DFT results

Crystal; Space group; System; Method; Remark; Result
CoNi₉Pt₂; P-3m1; -; DFT-r2SCAN; -; "crystallographic density Dx 11.71 g/cm³; average distance from each atom to its closest neighbor 2.506 angstrom; unit-cell parameter a 5.075 angstrom; c 6.216 angstrom; mean bond length at the Pt site for 12-fold coordination 2.548 angstrom; mean bond length at the Co site for 12-fold coordination 2.518 angstrom"
CaInMg; P4/nmm; (100) surface, 8.9 Å film; BEEF-vdW; -; D(E) averaged from about 0.2 eV below to about 0.2 eV above EF 0.643 states/eV per atom
HfO₈Si₂Ti; Pm; Zr substitutional on Hf (Zr_Hf), 1 in 4; PET-OMat-S+D3(BJ) (machine-learned potential); -; energy of substitution 0.53 eV
BiHInRb; R3m; Te substitutional on Bi (Te_Bi), 1 in 8; vdW-DF2; doubtful; "net spin magnetic moment per cell 0.404 μ_B; maximum local spin moment 0.036 μ_B"
PtPd2Cu; Cmcm; (001) surface, 3.8 Å film; r2SCAN+D3(BJ); -; electron work function 5.22 eV
AlCo₃NbNi₃; Amm2; Ge substitutional on Al (Ge_Al), 1 in 4; HISS; doubtful: the cell isn't fully relaxed; "D(E) averaged from about 0.4 eV below to about 0.4 eV above EF 0.312 states/eV per atom; spin polarization near the Fermi level -13.16 %; net spin magnetic moment per cell 21.3 μ_B; maximum local spin moment 1.970 μ_B"
CoIrZn₆; Pmm2; neutral Zn-site vacancy (V_Zn) (site 2 of 4), 32-atom cell; HISS; -; D(E) averaged from about 0.4 eV below to about 0.4 eV above EF 0.294 states/eV per atom
AlGaGe2Se2; P2/m; -; PET-OMat-S+D3(BJ) (machine-learned potential); -; V/N 24.2 Å³/atom
CsF₅Pb₂; I4/mmm; S substitutional on F (S_F) (4-fold site), 1 in 20; DFT (LDA); -; "calculated width of the largest electronic gap close to EF 2.280 eV; calculated energy separation between the highest filled and lowest empty states 0.000 eV"
AgCl₆InK; C2; (100) surface, 3.5 Å film; DFT-r2SCAN; -; D(E) averaged from about 0.2 eV below to about 0.2 eV above EF 0.215 states/eV per atom
Ba2SrGe6; Immm; -; PET-OMat-S (machine-learned potential); -; formation energy per atom -0.45 eV per atom
Br₆Cd₂Sn; C2/m; Hg substitutional on Cd (Hg_Cd), 1 in 8; HSE06+D3(BJ); -; energy of substitution 1.41 eV
Al3As2Sb; Pm; Mg substituting for Al (site 4 of 6), 1 in 12; revTPSS; -; "calculated width of the largest electronic gap close to EF 0.880 eV; calculated energy separation between the highest filled and lowest empty states 0.000 eV"
Pt₂S₃Se₃Zr; P3m1; Cl substitutional on Se (Cl_Se) (site 2 of 3), 1 in 12; rVV10; -; D(E) averaged from about 0.4 eV below to about 0.4 eV above EF 0.263 states/eV per atom
Lu2Sc2CS3; Cmmm; -; TM; doubtful: it includes the strain energy of another functional's geometry; E_mix (ref. Sc₄CS₃ and Lu₄CS₃, both Cmmm) 24.54 meV/atom
AlAs₂In₄Sb₃; Imm2; (100) surface, 8.9 Å film; DFT-r2SCAN; -; calculated minimum direct band gap 0.968 eV